r2SCAN predicts that Cd₃SSeTe (space group Cc, no. 9) has a reciprocal of the direction-averaged inverse hole effective mass of 0.312 mₑ. BEEF-vdW predicts that O3-sodium titanium disulfide has a N(E) within ~0.2 eV of E$_{F}$ of 0.721 states/eV per atom and an average band velocity magnitude at E$_{F}$ of 2.724 10⁵ m/s. r2SCAN+SOC gives a neutral Pt-on-Mo antisite in MoPt3 (space group P4/mmm) (36-atom cell) a N(E) within ~0.4 eV of E$_{F}$ of 0.803 states/eV per atom. HSE12s predicts that the Hf-Ru-Au compound Hf$_{2}$RuAu$_{6}$ (space group C2/m) has a N(E) within ~0.2 eV of E$_{F}$ of 0.293 states/eV per atom.